Computed values

According to DFT (r2SCAN), the Cl_O defect in a-Ga-Zn-O (Ga/Zn = 1/1) (O site originally coordinated by two Ga (1.85, 1.89 Å) and one Zn (1.97 Å), Fermi level at the CBM, referenced to ½Cl2 and ½O2) (remark: a learned potential made the glass; not checked against measurements; one site in one model; includes a lasting rearrangement of the glass) has an energy of formation for charge state -1 of 2.99 eV.

At the HISS level, H interstitial near the interface between HfO2 and Ga-terminated GaAs(001) (0.1 Å into the amorphous HfO2 from interface 2, the lower cation-terminated (001) face of GaAs against HfO2, bonded to 1 O at charge +1, bonded to 1 Ga + 1 Hf at charge -1, Fermi level at the VBM of GaAs, against H2 molecules) (remark: one site in one model; not checked against measurements) shows a formation energy for a defect charge of +1 of -0.45 eV and a formation energy for a defect charge of -1 of 2.03 eV.

At the RPBE//rev-vdW-DF2 level, CH3O on the Ru(0001) surface at a trimethylenemethane precoverage of 2.9 nm⁻² (1.02 nm² cell, tmm: trimethylenemethane) (remark: the same calculation in rev-vdW-DF2 missed its lab check on clean surfaces) shows a formation energy (gas-phase references: CH4, H2O, H2) of 2.07 eV and a weakening of adsorption relative to the clean surface (positive if weaker) of 0.89 eV.

At the r²SCAN+rVV10//rev-vdW-DF2 level, Rh(cod) adsorbed on Rh(100) (cod: 1,5-cyclooctadiene) (remark: the same calculation in rev-vdW-DF2 missed its lab check) shows a formation energy relative to Rh(s), CH4(g) and H2(g) of 6.97 eV.

According to rev-vdW-DF2, CH2CH(CH2)O adsorbed on Ir(100) (remark: this method missed its lab check) has a formation energy (gas-phase references: CH4, H2O, H2) of 1.78 eV.

According to optB88-vdW//rev-vdW-DF2, CH3NCH2CH(CH3)O* on Al/Cu-terminated θ-CuAl2(101) (remark: the same calculation in rev-vdW-DF2 missed its lab check) has an E_f (vs. CH4(g), NH3(g), H2O(g), H2(g)) of 1.55 eV.

According to r²SCAN+rVV10//rev-vdW-DF2, SiH2Cl adsorbed on Ru/Si-terminated CsCl-type RuSi(110) precovered with 6.2 CO per nm² (in-plane cell area 0.97 nm²) (remark: the same calculation in rev-vdW-DF2 missed its lab check on clean surfaces) has a formation energy (gas-phase references: SiH4, HCl, H2) of -2.17 eV and a weakening of adsorption relative to the clean surface (positive if weaker) of 0.21 eV.

According to hybrid DFT (HSE06), F_i near the a-HfO2/a-InGa3Zn2O8 interface (depth of 5.4 Å in amorphous InGa3Zn2O8 from interface 1, 1 Ga neighbor(s) in charge state +1, 2 Zn neighbor(s) in charge state -1, E_F = E_VBM of a-InGa3Zn2O8, referenced to molecular F2) (remark: one site in one model; includes a wider rearrangement of the stack; the defect moves or rebonds away from this site; not checked against measurements) has a formation energy for a defect charge of +1 of -3.07 eV.